First-principles data

We ran rev-vdW-DF2 on the Ru(C6H6) adsorbate on Ru(10-11) and found that its adsorbate net charge from Bader charge analysis is -0.44 e, its work function shift on adsorption at 1 adsorbate per 0.93 nm² is -1.09 eV and its largest harmonic frequency of the adsorbed species is 3037 1/cm.